Simulation summary

| Crystal | Symmetry | Case | Theory | Result |
|---|---|---|---|---|
| PbBr4 | P-43m | - | r2SCAN+rVV10 | calculated smallest direct gap 0.645 eV |
| Nb5CN4 | R-3m | - | PBEsol | volume 10.6 Å³/atom |
| Lu3ZrTe4 | Pm-3m | - | r2SCAN | density of states within about 0.2 eV of the Fermi level 0.782 states/eV per atom |
| IrNiSi4 | R-3m | on the lattice of CoNiSi4 | PBEsol | density of states within about 0.4 eV of the Fermi level 0.216 states/eV per atom |